First-principles data

Q: What does r²SCAN-L give for Co3NiO8 in R-3m?
A: The net moment is 0.25 μB/atom.

Q: What does DFT (PBEsol) give for a Mn dopant on an Ir site in Ir2NiGa in Fm-3m (1/16 substitution)?
A: The density of states within about 0.4 eV of the Fermi level is 0.973 states/eV per atom, the spin polarisation near the Fermi level is -12.23 %, the net spin moment of the cell is 12.78 μB and the largest spin moment on one atom is 3.141 μB.

Q: What does hybrid DFT (HSE06) give for a (010) film of TaW2Mo (about 11 Å thick (on the ordered crystal's own axes), with Ti for the outermost Mo)?
A: The calculated band gap is 0.00 eV.

Task: estimate the HSE06+D3 result for a 2D slab of ordered Sb2S0.5Te2.5 in Cm (layer count 3).
Answer: mean distance to the nearest neighbour 2.860 Å, height between the outermost atoms 28.03 Å and mean spacing of the layers 10.27 Å

Task: estimate the vdW-DF3-opt2 result for Pd4GaAl3 in R3.
Answer: density of states within about 0.4 eV of the Fermi level 0.274 states/eV per atom

Task: estimate the HSE06+D3(BJ) result for a Fe dopant on a Ni site in Ni2PTe2 in P6_3/mmc (1/12 substitution).
Answer: substitution energy 1.25 eV

Task: estimate the DD-PBE0 result for Na2MnSnSe4 in I-4.
Answer: calculated widest gap near the Fermi level 2.066 eV, calculated gap between filled and empty levels 2.066 eV and largest spin moment on one atom 4.320 μB

Q: What does DFT (r2SCAN) give for a Co dopant on an Ir site in LaIrAl2 in R3m (1/16 substitution)?
A: The substitution energy is 1.87 eV.

Task: estimate the DFT (r2SCAN) result for ordered HgS0.75Te0.125Se0.125 in Cm.
Answer: energy of mixing from Hg4S3Te and Hg4S3Se in the Pm structure 0.463 meV/atom

Task: estimate the r²SCAN+SOC result for MoIr3(0001) surface in P6_3/mmc (slab thickness = 4.4 Å).
Answer: density of states within about 0.2 eV of the Fermi level 1.033 states/eV per atom

Task: estimate the DFT (r2SCAN) result for Ta3VMn2Os2 in I4mm.
Answer: density 15.50 g/cm³, mean distance to the nearest neighbour 2.622 Å, lattice constant a 4.335 Å, lattice constant c 12.36 Å, mean distance from Ta to its 14 nearest neighbours 2.843 Å and mean distance from V to its 14 nearest neighbours 2.828 Å

Q: What does DFT (PBEsol) give for a neutral As vacancy defect (site 2 of 2) in ordered NbAs0.5P0.5 in C2 (supercell of 36 atoms)?
A: The calculated gap between filled and empty levels is 0.000 eV.

Q: What does LDA+U give for KUF6 in R-3?
A: The net moment is 0.12 μB/atom.

Q: What does DFT (r2SCAN) give for a film, in (001) orientation, of La3Y2Au3 (thickness: approx. 11 Å, indexing: ordered cell, substitution: Sc for outermost Y)?
A: The density of states within about 0.2 eV of the Fermi level is 1.462 states/eV per atom.

Q: What does DFT (PBEsol) give for Sr2NbSbO7 in Cm?
A: The energy of formation is -2.61 eV/atom.

Task: estimate the HISS result for InNiO3(11-20) surface in R3c (slab thickness = 10.4 Å).
Answer: largest spin moment on one atom 1.116 μB